| Compound | Case | Theory | r$_{min}$(Ni-Ni) within the cluster [Å] | Shortest adsorbate–O(surface) distance [Å] | Cluster net charge from Bader analysis [e] | Hirshfeld-partitioned net spin moment on the supported cluster [μB] | Cluster–support adhesion energy, E$_{adh}$ (gas-phase cluster fixed in the adsorbed geometry as reference, positive for binding) [eV] |
|---|---|---|---|---|---|---|---|
| cluster of 4 nickel atoms on the tungsten (110) surface with half a monolayer of oxygen ordered (2×1) in threefold hollow sites | lowest-energy flat-lying configuration | r2SCAN+rVV10 | 2.20 | 1.93 | -0.24 | 0.4 | 10.38 |